compound & case & functional & mean transverse normal strain [%] \\
\hline
14H-SiC & +1.6% uniaxial strain parallel to [11$\bar{2}$0] & PBEsol & -0.248 \\